Computed values

AlAs [F-43m, no. 216], As on Al's site at the As core of the perfect 60° dislocation, Burgers vector 1/2⟨110⟩, line along ⟨110⟩, glide plane (111), core structure: glide set, with a 5/7 ring and a single period, one defect per 16.1 Å of line | HSE06 on r2SCAN geometries (remark: the same calculation in r2SCAN missed its lab check in Si; includes the potential of a charged line, which depends on the cell) | dislocation binding energy for a Fermi level 0.65 eV above the valence band maximum, positive if attractive: 1.14 eV | dislocation binding energy for a Fermi level 1.65 eV above the valence band maximum, positive if attractive: 0.87 eV